Simulation summary

[GFN1-xTB (tight binding)] B2NP (R3m), +1.5% biaxial strain in the (0001) plane: calculated VBM–CBM gap = 1.05 eV
[PBE] Cu2InGaSe4 (I-4), +1.5% biaxial strain in the (110) plane: calculated VBM–CBM gap = 0.00 eV